With r²SCAN, we obtain for cubic Cs₂NaAlCl₆ (cesium sodium aluminum chloride) (space group Fm3̄m, cubic) a frequency of the lowest Γ-point optical mode (negative values denote imaginary frequencies) of 56.05 cm-1, a one-third of the trace of the high-frequency dielectric tensor of 2.728, an orientationally averaged refractive index in the long-wavelength limit of 1.652 and a n_e − n_o of 0.000.

Calculations on hexagonal Zr₄O₂SbS (space group P6̄m2, hexagonal) with SevenNet-0 (machine-learned potential) yield a frequency of the lowest Γ-point optical mode (negative values denote imaginary frequencies) of 43.59 cm-1.

With HSE, we obtain for rock-salt GaTe (shear strain of +4.5% between the [001] and [110] directions) a frequency of the lowest Γ-point optical mode (negative values denote imaginary frequencies) of 65.68 cm-1.

With LDA, we obtain for rhombohedral ZnSiAs₂ (space group R3m, rhombohedral) (6 GPa) a frequency of the lowest Γ-point optical mode (negative values denote imaginary frequencies) of 50.05 cm-1.